Computed values

r2SCAN meta-GGA predicts that U<sub>2</sub>Co<sub>3</sub>Al [P6<sub>3</sub>/mmc] has a cobalt electric field gradient (V<sub>zz</sub>) of -1.77 ×10²¹ V/m², an asymmetry parameter of the electric field gradient at Co of 0.43, a Co quadrupolar coupling magnitude of 18.0 MHz, a highest pure quadrupole resonance frequency of cobalt of 3.79 MHz, an aluminum electric field gradient (V<sub>zz</sub>) of -0.99 ×10²¹ V/m² and an asymmetry parameter of the electric field gradient at Al of 0.05.

r2SCAN meta-GGA gives Ti<sub>3</sub>NiAl<sub>3</sub>Si<sub>2</sub> [P-62m] a silicon electric field gradient (V<sub>zz</sub>) of -1.39 ×10²¹ V/m² and an asymmetry parameter of the electric field gradient at Si of 0.00.

r2SCAN meta-GGA predicts that Dy<sub>2</sub>Fe<sub>2</sub>Si<sub>2</sub>C [C2/m] has an iron electric field gradient (V<sub>zz</sub>) of -2.79 ×10²¹ V/m², an asymmetry parameter of the electric field gradient at Fe of 0.53, a silicon electric field gradient (V<sub>zz</sub>) of 3.83 ×10²¹ V/m², an asymmetry parameter of the electric field gradient at Si of 0.69, a carbon electric field gradient (V<sub>zz</sub>) of -2.82 ×10²¹ V/m² and an asymmetry parameter of the electric field gradient at C of 0.45.

r2SCAN meta-GGA gives FeU2Se5 [C2/c] an iron electric field gradient (V<sub>zz</sub>) of -11.2 ×10²¹ V/m² and an asymmetry parameter of the electric field gradient at Fe of 0.28.